When BaSnS2 (P21/c) is calculated with r²SCAN, the smallest first-neighbour distance of barium is 3.170 Å and the maximum first-shell Ba–neighbour separation r$_{max}$ is 3.236 Å.
When BaNi2As2 (C2/m) is calculated with PBEsol, the smallest first-neighbour distance of barium is 3.365 Å and the maximum first-shell Ba–neighbour separation r$_{max}$ is 4.143 Å.
When BaZrO3 (I4/mcm) (-1.5% uniaxial strain along [001]) is calculated with PBEsol (remark: doubtful), the smallest first-neighbour distance of barium is 2.884 Å and the maximum first-shell Ba–neighbour separation r$_{max}$ is 3.003 Å.
We ran PBE on BaLa$_2$O$_6$Ti (R32, rhombohedral) (at a pressure of 2 GPa) (remark: doubtful) and found that its smallest first-neighbour distance of barium is 2.481 Å and its maximum first-shell Ba–neighbour separation r$_{max}$ is 2.481 Å.